Calculated properties

1. SrPt2Zn3 (P6/mmm): PBEsol electronic density of states near the Fermi level (within about 0.2 eV) 0.352 states/eV per atom, Hill-averaged shear modulus G$_H$ 44.83 GPa, Young's modulus (Voigt–Reuss–Hill average) 118.1 GPa, elastic stiffness constant C$_{11}$ 144.9 GPa, elastic stiffness constant C$_{12}$ 62.96 GPa, elastic stiffness constant C$_{13}$ 91.01 GPa
2. Nb$_2$V$_2$Au$_3$ (P3m1): r2SCAN (remark: not the ground state; doubtful: the cell and its end members may not have kept one structure) Nb$_4$Au$_3$–V$_4$Au$_3$ mixing energy (P6/mmm endmembers as reference) -36.75 meV/atom
3. ScAlTa$_2$O$_8$ (Imm2): MS1 hole effective mass (harmonic mean over directions) 2.037 m_0
4. ordered Si$_{1.5}$Ge$_{0.5}$C$_3$ (Cm), -1.5% biaxial strain in the (100) plane: r2SCAN V/N 10 Å3/atom